Ir3Pt2P2 (R-3m) / r²SCAN+rVV10 / density: 16.53 g/cm³ / energy above competing phases: 43 meV/atom / cohesive energy: 6.39 eV/atom / states at Fermi level: 0.34 per eV per atom
Sr$_{2}$Cu$_{3}$O$_{5}$ (Immm) / DFT (HSE06) / band gap of the HSE06 run from which G0W0 starts: 2.43 eV
Sr3Fe2B4C4AsP (Pcca) / DFT (r2SCAN) / magnetic moment: 0.0 μB per atom
Ba$_{2}$GeSiP$_{4}$ (Pbca) / DFT (r2SCAN) / density: 4.08 g/cm³ / energy above competing phases: 84 meV/atom / cohesive energy: 4.03 eV/atom
Ni$_{2}$O$_{3}$ (Fddd) / r²SCAN+U / magnetic moment: 0.0 μB per atom
Mn$_{2}$Rh$_{2}$S$_{5}$ (Cmcm) / r²SCAN+rVV10 / magnetic moment: 0.0 μB per atom
AgRuTaO$_{5}$ (Imma) / DFT (r2SCAN) / density: 8.08 g/cm³ / energy above competing phases: 127 meV/atom / cohesive energy: 5.63 eV/atom
Ga$_{3}$CrTe$_{6}$ (P$\bar{3}$1m) / HSE06+D3 / formation energy: -0.4 eV per atom
TiTaO3 (Pmmn) / r²SCAN+U (remark: the magnetic order is undecided) / largest atomic moment: 0.73 μB / magnetisation: 0.10 T / lead of parallel spins over the best other order: 0.0 meV per magnetic atom
Y$_{3}$N (P$\bar{3}$m1) / DFT (r2SCAN) / density: 4.85 g/cm³ / energy above competing phases: 101 meV/atom / cohesive energy: 5.17 eV/atom / states at Fermi level: 0.62 per eV per atom
Ni$_{2}$Ir$_{2}$S$_{5}$ (P$\bar{1}$) / r²SCAN+rVV10 / largest atomic moment: 0.61 μB / magnetisation: 0.00 T / lead of parallel spins over the best other order: -7 meV per magnetic atom
Sr$_{2}$Ag$_{2}$O$_{3}$ (Pmmn) / DFT (r2SCAN) / density: 5.25 g/cm³ / energy above competing phases: 161 meV/atom / cohesive energy: 4.20 eV/atom